DFT results

When ordered Si<sub>0.5</sub>Ge<sub>0.5</sub>O<sub>2</sub> (space group No. 109) (+2% uniaxial strain along [001]) is calculated with rigid-ion Morse (force field), the lowest ω<sub>opt</sub>(Γ) (< 0 if imaginary) is 195.6 cm-1.
When TaN (space group P63mc) is calculated with r²SCAN, the lowest ω<sub>opt</sub>(Γ) (< 0 if imaginary) is 86.42 cm-1.
We ran PBE+D3(BJ) on ordered W<sub>0.5</sub>Mo<sub>0.5</sub>Se<sub>2</sub> (space group No. 187) and found that its lowest ω<sub>opt</sub>(Γ) (< 0 if imaginary) is 28.22 cm-1, its relative permittivity ε<sub>r</sub> (electronic contribution, averaged over directions) is 13.71 and its isotropically averaged refractive index n(λ → ∞) is 3.703.
We ran PBE on ordered Sn<sub>0.125</sub>Si<sub>0.875</sub> (space group No. 215) (+0.5% biaxial strain in the (001) plane) and found that its lowest ω<sub>opt</sub>(Γ) (< 0 if imaginary) is 97.50 cm-1.
When wurtzite aluminum nitride (space group No. 186) (+2% biaxial strain in the (0001) plane, other dimensions held) is calculated with PBE, the lowest ω<sub>opt</sub>(Γ) (< 0 if imaginary) is 239.8 cm-1 and the relative permittivity ε<sub>r</sub> (electronic contribution, averaged over directions) is 4.647. Experimentally, unstrained AlN (P63mc) has an electronic permittivity of 4.6.
We ran PBEsol on AlIn3P4 (space group P-43m) and found that its lowest ω<sub>opt</sub>(Γ) (< 0 if imaginary) is 61.08 cm-1 and its birefringence Δn (n<sub>e</sub> − n<sub>o</sub>) is 0.000.
We ran EAM (force field) on PtMo<sub>3</sub> (space group No. 221) and found that its lowest ω<sub>opt</sub>(Γ) (< 0 if imaginary) is 88.25 cm-1.
When Cd<sub>3</sub>MgS<sub>2</sub>Se<sub>2</sub> (space group No. 156) is calculated with PBEsol+D3, the lowest ω<sub>opt</sub>(Γ) (< 0 if imaginary) is 19.07 cm-1.
When Sn<sub>2</sub>Mg<sub>3</sub>O<sub>5</sub> (space group No. 139) is calculated with PBE, the lowest ω<sub>opt</sub>(Γ) (< 0 if imaginary) is -39.19 cm-1.
We ran PET-OMat-S (machine-learned potential) on PbZnSc<sub>2</sub> (space group No. 123) (+4.5% uniaxial strain along [100]) and found that its lowest ω<sub>opt</sub>(Γ) (< 0 if imaginary) is 78.42 cm-1.
When cupric oxide (space group No. 131) (+1% biaxial strain in the (001) plane) is calculated with LDA, the lowest ω<sub>opt</sub>(Γ) (< 0 if imaginary) is 182.4 cm-1.
We ran rev-vdW-DF2 on PtOTe (space group No. 156) and found that its lowest ω<sub>opt</sub>(Γ) (< 0 if imaginary) is 102.2 cm-1.
When half-Heusler yttrium platinum bismuthide is calculated with PBE, the lowest ω<sub>opt</sub>(Γ) (< 0 if imaginary) is 108.4 cm-1.
When W<sub>3</sub>NbGe<sub>2</sub>Si<sub>6</sub> (space group No. 8) is calculated with PET-MAD-S 1.6 (machine-learned potential), the lowest ω<sub>opt</sub>(Γ) (< 0 if imaginary) is 111.1 cm-1.
When ordered Ga<sub>0.5</sub>Al<sub>0.5</sub>Bi (space group No. 115) is calculated with RPBE, the lowest ω<sub>opt</sub>(Γ) (< 0 if imaginary) is 38.09 cm-1.
We ran MACE-MPA-0 (machine-learned potential) on ordered Co2Hf0.5Ti0.5Ge2 (space group Cmmm) and found that its lowest ω<sub>opt</sub>(Γ) (< 0 if imaginary) is 53.71 cm-1.